DFT results

According to DFT-LDA, a Ge_Sb center in triclinic La3SbO3 (No. 2) (1 in 4) (remark: doubtful) has a total magnetization of the cell of 0.011 μ_B and a maximum spin magnetic moment on a single atom of 0.003 μ_B.
At the PBE0 level, a V_B⁰ center in trigonal AlBN2 (No. 156) (36-atom cell) (remark: doubtful: the moment doesn't fit the electron count, so bands are partly filled on this k-mesh) shows a calculated max. energy gap near EF of 3.963 eV, a calculated energy gap between occupied and unoccupied states of 0.000 eV, a total magnetization of the cell of 1.5 μ_B and a maximum spin magnetic moment on a single atom of 0.326 μ_B.
According to BEEF-vdW, a (11-20)-oriented surface of trigonal TiNiAl2 intermetallic (No. 156) (5.6 Å film) has a N(E) within ~0.2 eV of EF of 0.705 states/eV per atom.
According to PET-MAD-S 1.6+D3(BJ) (machine-learned potential), a sheet of 1T-HfSe2 (P-3m1) (2 layers) has a cleaving energy of 0.34 J/m².
At the HSE06 hybrid DFT level, MnNiF6 (R-3) shows a maximum spin magnetic moment on a single atom of 2.728 μ_B.
At the HISS+SOC level, the trigonal LuLiSTe(11-20) surface (No. 156) (8.2 Å film) (remark: doubtful: it includes the strain energy of another functional's geometry) shows an E_surf of 0.58 J/m².
At the r2SCAN meta-GGA level, a V_Au⁰ center (site 4 of 5) in hexagonal PtAu15 intermetallic (No. 187) (32-atom cell, Au-rich) shows a defect formation energy of 0.39 eV.
According to DFT-LDA, a neutral Sc vacancy (site 2 of 2) in Sc2GaAl2N5 (R3m) (40-atom cell, from the pure elements) (remark: doubtful: it includes the strain energy of another functional's geometry) has a defect formation energy of 9.17 eV.